DFT results

model 2 of the SiO2/Si(001) interface, Si atom (bonded to 4 O at 1.60 to 1.61 Å; 4.0 Å into the amorphous SiO2 from the interface) in a stack
functional: PBEsol ΔSCF on HSE06 geometries
remark: atoms' shifts narrowly missed their lab check; one small model of the interface; the frozen core made Si's shifts 12% too large in test molecules; includes this model's interface dipole
Si 2p core-electron binding energy shift (ΔCEBE), with the average inside the silicon set to zero: 3.60 eV
initial-state Si 2p core-level shift with respect to the average line position in the Si interior: 1.26 eV
Si 2p final-state shift vs. the mean BE inside the Si layer: 2.34 eV

elemental silicon, antimony–carbon complex (Sb(Si)–C(i)), charge -1, atom: Si with 1 C at 1.77 Å, 2 Si at 2.30 Å and 1 Sb at 2.63 Å, 1.8 Å from the defect
functional: PBEsol ΔSCF on r2SCAN geometries
remark: such values missed their lab check; one k-point can split like atoms by about 0.3 eV; the frozen core may make Si's shifts 10 to 20% too large
Si 2p core-level binding energy shift from the defect-free crystal: -0.18 eV

SiO2 on the polar faces of 4H-SiC (model 4), Si atom (bonded to 4 O at 1.62 to 1.65 Å; 1.8 Å into the amorphous SiO2 from the interface at the Si face (0001) of 4H-SiC) in a stack
functional: HSE06 ΔSCF
remark: atoms' shifts narrowly missed their lab check; one small model of the interface; the frozen core made Si's shifts 12% too large in test molecules; includes this model's interface dipole
Si 2p core-electron binding energy shift (ΔCEBE), with the 4H-SiC interior average set to zero: 2.41 eV